Simulation summary

BSi2P [I-42d] was studied in PET-OMAD-S (machine-learned potential), where its lowest optical phonon at the zone centre (negative if imaginary) equals 196.4 cm⁻¹, its mean lattice thermal conductivity at 300 K equals 116.7 W/(m K), its lattice thermal conductivity across the c axis at 300 K equals 117.7 W/(m K), its lattice thermal conductivity along the c axis at 300 K equals 114.8 W/(m K) and its mean lattice thermal conductivity at 300 K with a single isotope of each element equals 123.9 W/(m K).